Calculated properties

| Compound | Space group | Theory | Remark | Elastic Debye temperature [K] |
|---|---|---|---|---|
| orthorhombic Al<sub>3</sub>Pt<sub>5</sub> | Pbam, No. 55 | r2SCAN | - | 301.8 |
| hexagonal BiSF | P6<sub>3</sub>mc, No. 186 | PET-MAD-S 1.6+D3(BJ) (machine-learned potential) | - | 211.8 |
| tetragonal CuAuCo<sub>2</sub>N | P4/mmm, No. 123 | PET-OMat-S (machine-learned potential) | not the ground state | 369.2 |
| orthorhombic TiMnCu<sub>2</sub>S<sub>4</sub> | Fmm2, No. 42 | SevenNet-0+D3(BJ) (machine-learned potential) | - | 202.3 |
| monoclinic Rb<sub>4</sub>HClBr<sub>2</sub> | P2/m, No. 10 | PBEsol | - | 154.2 |
| hexagonal VNbLi<sub>2</sub>S<sub>4</sub> | P-6m2, No. 187 | PBEsol | - | 532.9 |
| trigonal SnMgBr<sub>6</sub> | P312, No. 149 | PBEsol | - | 198.1 |
| orthorhombic AlMnSi | Pnma, No. 62 | PBEsol | - | 765.2 |
| monoclinic Zn<sub>4</sub>Ru<sub>4</sub>MgLi<sub>3</sub> | Cm, No. 8 | r2SCAN | - | 314.6 |
| orthorhombic Ga<sub>3</sub>InAsSb<sub>3</sub> | Amm2, No. 38 | PBEsol | - | 244.8 |
| trigonal MnSrTeO<sub>6</sub> | P312, No. 149 | HSE06 | - | 461.7 |
| tetragonal YSbO<sub>4</sub> | I4<sub>1</sub>/amd, No. 141 | r2SCAN | - | 420.4 |
| orthorhombic InAg<sub>7</sub> | Fmmm, No. 69 | r2SCAN | - | 207.5 |
| cubic AlMnRuZr | F-43m, No. 216 | PBEsol | - | 437.9 |
| YbSbO4 | I41/amd | PBEsol | - | 362.4 |
| orthorhombic VGe<sub>2</sub> | Pnma, No. 62 | r2SCAN | - | 481.0 |